DFT results

Ni₃Cu in Pmm2, point defect Pt_Ni (site 1 of 3), 1 in every 24 substituted; PET-OMat-S (machine-learned potential); ΔE_sub -0.28 eV
Ta₂W₂SSe₇ in P3m1, point defect Bi_Se (site 3 of 7), 1 in every 21 substituted; optB88-vdW (remark: doubtful: it includes the strain energy of another functional's geometry); ΔE_sub 2.55 eV
Na₃GaF₆ (sodium hexafluorogallate) in R3̄, point defect Pb_Ga, 1 in every 4 substituted; r²SCAN; ΔE_sub 4.22 eV
Ti8C4O3 in C2/m, S substituting for C (site 3 of 3), 1 in 8; r2SCAN+SOC (remark: doubtful: it includes the strain energy of another functional's geometry); ΔE_sub 0.41 eV
Zr2N2Se in P63/mmc, Si substituting for N, 1 in 16; PBEsol; ΔE_sub 6.08 eV
PtTe₅ in Cmmm, point defect Pd_Pt, 1 in every 6 substituted; optPBE-vdW (remark: doubtful: it includes the strain energy of another functional's geometry); ΔE_sub -0.08 eV
MnGaGe in P4/nmm, point defect Hg_Ga, 1 in every 8 substituted; r²SCAN; ΔE_sub 0.74 eV
epsilon-dititanium nitride, point defect In_Ti, 1 in every 16 substituted; PET-MAD-S 1.6 (machine-learned potential); ΔE_sub 3.47 eV